Calculated properties

1. PdBe2Al in Fm-3m: DFT (r2SCAN) magnetic moment 0.00 Bohr magnetons per atom
2. α-TiNI in Pmmn: optB86b-vdW magnetic moment 0.00 Bohr magnetons per atom
3. BaSrGa$_{4}$ in P6/mmm: DFT (r2SCAN) magnetic moment 0.00 Bohr magnetons per atom
4. NaSb3O4Cl2 in Amm2: r2SCAN+rVV10 magnetic moment 0.00 Bohr magnetons per atom
5. CsHgBi in P6$_{3}$/mmc: r2SCAN+rVV10 magnetic moment 0.00 Bohr magnetons per atom
6. calcite-type InBO3 in R-3c: r2SCAN+rVV10 magnetic moment 0.00 Bohr magnetons per atom
7. L21 PrCu₂In: DFT (r2SCAN) (remark: 4f moments left out) magnetic moment 0.00 Bohr magnetons per atom
8. Na$_{2}$LiNbO$_{4}$ in P2/c: DFT (r2SCAN) magnetic moment 0.00 Bohr magnetons per atom
9. zirconium orthogermanate in I4$_{1}$/amd: DFT (r2SCAN) magnetic moment 0.00 Bohr magnetons per atom
10. MnFe$_{3}$Rh$_{4}$ in R$\bar{3}$m: DFT (r2SCAN) magnetic moment 2.29 Bohr magnetons per atom
11. UMoCo2 in P2221: DFT (r2SCAN) (remark: the magnetic order is undecided) magnetic moment 0.00 Bohr magnetons per atom
12. Li$_{5}$Pt$_{3}$Sb$_{4}$ in P$\bar{4}$3m: DFT (r2SCAN) magnetic moment 0.00 Bohr magnetons per atom
13. Lu$_{2}$ScIn in P4/mmm: DFT (r2SCAN) magnetic moment 0.00 Bohr magnetons per atom
14. BaSrO$_{2}$ in Fd$\bar{3}$m: hybrid DFT (HSE06) magnetic moment 0.00 Bohr magnetons per atom
15. B$_{2}$As$_{4}$O$_{9}$ in P6$_{3}$: r2SCAN+rVV10 magnetic moment 0.00 Bohr magnetons per atom
16. Ca$_{2}$SbH in Cmcm: hybrid DFT (HSE06) magnetic moment 0.00 Bohr magnetons per atom
17. zinc cadmium selenocyanate in P2$_{1}$: DFT (r2SCAN) magnetic moment 0.00 Bohr magnetons per atom
18. CsGeICl$_{2}$ in Cm: r2SCAN+rVV10 magnetic moment 0.00 Bohr magnetons per atom
19. Ga$_{4}$P$_{4}$Se$_{3}$S$_{13}$ in P1: HSE06+D3 magnetic moment 0.00 Bohr magnetons per atom
20. cubic arsenic(III) oxide: DFT (r2SCAN) magnetic moment 0.00 Bohr magnetons per atom
21. RuPdAl2 in Fm-3m: DFT (r2SCAN) magnetic moment 0.00 Bohr magnetons per atom
22. Cs2SbI2Cl3 in Cm: DFT (r2SCAN) magnetic moment 0.00 Bohr magnetons per atom
23. Cu$_{3}$Al in P6$_{3}$/mmc: DFT (r2SCAN) magnetic moment 0.00 Bohr magnetons per atom
24. Na2BaSiSe4 in I-42m: DFT (r2SCAN) magnetic moment 0.00 Bohr magnetons per atom
25. Ca5AuGa2 in I4/mcm: DFT (r2SCAN) magnetic moment 0.00 Bohr magnetons per atom
26. Na2MgH4 in Fd-3m: DFT (r2SCAN) magnetic moment 0.00 Bohr magnetons per atom
27. Na7Lu3Ti2O12 in C2/m: hybrid DFT (HSE06) magnetic moment 0.00 Bohr magnetons per atom
28. BaCaSi$_{4}$ in P$\bar{3}$m1: DFT (r2SCAN) magnetic moment 0.00 Bohr magnetons per atom
29. CaTeBrF in P2$_{1}$/m: r2SCAN+rVV10 magnetic moment 0.00 Bohr magnetons per atom
30. Cs$_{3}$Ga$_{8}$Pb in I$\bar{4}$m2: DFT (r2SCAN) magnetic moment 0.00 Bohr magnetons per atom
31. CuGeSe2Br in P21/m: r2SCAN+D4 magnetic moment 0.00 Bohr magnetons per atom
32. YAuGa in Pnma: DFT (PBE) magnetic moment 0.00 Bohr magnetons per atom